DFT results

Within transition-state theory on rev-vdW-DF2//r²SCAN+rVV10, the reaction Mo(CO)6 → Mo(CO)5* + CO* at a full inhibitor layer of methanethiol (bound by MeSH → CH3S* + ½ H2; 6.2 per nm²) on clean TiN(100) (supercell area 1.78 nm², p_gas = 10 Pa) (remark: not checked against measurements; from a constrained structure, not a true saddle; the final products' energy is unknown; with estimated vibrations) is found to have a log10 of the net turnover frequency in s⁻¹ at 150 °C, neglecting competing reactions of -40.8, a log10 of the net turnover frequency in s⁻¹ at 250 °C, neglecting competing reactions of -33.4 and a log10 of the net turnover frequency in s⁻¹ at 350 °C, neglecting competing reactions of -28.3.

MoO2Cl2 adsorbed on a full inhibitor layer of octylphosphonic acid (bound by OctPO3H2 + OH* → PC8H18O3* + H2O; 4.1 per nm²) on a-SiO2 with a surface OH coverage of 4.1 per nm² (1.45 nm² surface unit cell) was studied in transition-state theory on HSE06-D3(BJ)//r²SCAN+rVV10 (remark: not checked against measurements; one patch of a glass that a learned potential made; the slab has a lower form; with estimated vibrations), where its decadic logarithm of the molecular desorption rate constant in s⁻¹ at 250 °C equals 12.2.

Within r²SCAN+rVV10, the reaction Ru(tmm)(CO)3 → Ru(tmm)(CO)2* + CO* (Ru(tmm)(CO)3 = tricarbonyl(trimethylenemethane)ruthenium) at a full inhibitor layer of (tert-butyl)(dimethylamino)dimethylsilane (bound by SiMe2(tBu)(NMe2) → SiC8H20N* + ½ H2; 1.9 per nm²), less one molecule per cell, on Ru(0001) (clean surface) (1.57 nm² surface unit cell) (remark: not checked against measurements) is found to have a reaction energy from the separated reactants to the adsorbed products of -4.01 eV.

Within transition-state theory on r²SCAN+rVV10, the reaction HfCl4 → HfCl3* + Cl* at a full inhibitor layer of pinacolborane (bound by HBpin + H* → BC6H12O2* + H2; 3.3 per nm²) on a-HfO2 with a surface OH coverage of 6.7 per nm² (supercell area 1.19 nm², p_gas = 10 Pa) (remark: not checked against measurements; from a constrained structure, not a true saddle; one patch of a glass that a learned potential made; the top may be a constrained point on the way into the layer; with estimated vibrations) is found to have a log10(ν / s⁻¹) of the reaction out of the adsorbed state at 250 °C of 11.4 and a decadic logarithm of the rate coefficient in s⁻¹ for reaction out of the adsorbed state at 250 °C of -19.0.